{"compound": "CsTl₃Cd₂Ti₂O₈", "space_group": "#81", "method": "r2SCAN", "remark": "doubtful: the cell and its end members may not have kept one structure", "mixing enthalpy with respect to I-4 Cs₂CdTiO₄ and I-4 Tl₂CdTiO₄ [meV per atom]": 1.364}